{"formula": "amorphous SiO2 surface with 4.1 OH groups per nm²", "case": "band of the Si-O stretch of OH bonded to Si (mixed with the motion of the slab's own bonds; the lower in wavenumber of 2 such; 2 modes per cell) at the reacting site before the step O-H* + O-HfCl3* → (O)2HfCl2* + HCl (earlier: HfCl4 binds at O-H and loses Cl as HCl), simulation cell of 1.5 nm²", "xc": "PBEsol", "remark": "not checked against measurements; one small patch, and a learned potential made the glass; rough, from few k-points", "IR intensity per cell summed over both in-plane directions [km/mol]": 170}
{"formula": "otherwise H-covered Si(001)-2×1", "case": "band of the scissor of BH2 bonded to Ge and Si (one mode per cell) at the reacting site after the step BH3(g) → BH2* + H* (at the two atoms of one dimer (bare Si and bare Ge)), 2.4 nm² cell", "xc": "r2SCAN+rVV10", "remark": "not checked against measurements; this method's intensities are noisy on Si and Ge, and weak ones by twofold or more; the product may have lower forms", "surface-normal component of the infrared intensity per cell [km/mol]": 8.8}